{"compound": "GeSi2", "space_group": "#164", "system": "pressurized to 2 GPa", "method": "GFN1-xTB (tight binding)", "theoretical lowest direct bandgap [eV]": 0.825}